Calculated properties

According to PET-MAD-S 1.6 (machine-learned potential), Y3Sc3AsSe5 (space group Cm) has a bulk modulus of 76 GPa.
At the r²SCAN+rVV10 level, MnCo₃Pt₂Ni₂ (space group P-4m2) (at a pressure of 12 GPa) shows a D(E) averaged from about 0.2 eV below to about 0.2 eV above EF of 0.545 states/eV per atom, a spin polarization P close to the Fermi level of -49.84 % and a highest spin moment of any atom of 3.658 μ_B.
At the HSE06 level, IrCuN₄ (space group Cmmm) shows a D(E) averaged from about 0.2 eV below to about 0.2 eV above EF of 0.417 states/eV per atom.
According to MACE-MPA-0 (machine-learned potential), ZrTi5S8 (space group Cmmm) has a mean atomic volume of 16.9 Å³ per atom.
According to r²SCAN+D3(BJ), NbSnS₄ (space group P2/m) has a density of 4.314 g/cm3, a mean nearest-neighbor separation of 2.494 Å, a unit cell dimension a of 5.755 Å, a unit-cell parameter b of 3.532 Å, a c-axis lattice parameter of 6.436 Å and a ∠(a, c) of the conventional cell of 90.65 degrees.
At the r²SCAN level, PtPd3Ge4 (space group Pm) (+1.12% shear strain between [100] and [010]) shows a mean nearest-neighbor separation of 2.489 Å, a minimum first-shell distance around Pt of 2.484 Å and a maximum first-shell bond length around platinum of 3.010 Å.
At the HSE06+D3(BJ) level, BiSe₂ (space group P-1) (at a pressure of 4 GPa) shows a computed band gap of 0.70 eV.
At the OFR2 level, ReFe₂Si (space group Fm-3m) shows a formation energy from the elements of -0.04 eV per atom.